Calculated properties

Formula & Space group & System & Functional & Density of states within about 0.4 eV of the Fermi energy [states/eV per atom] \\
\hline
Sc2PdGa3 & P63/mmc & neutral Sc vacancy, 36-atom cell & HSE06 hybrid DFT & 0.524 \\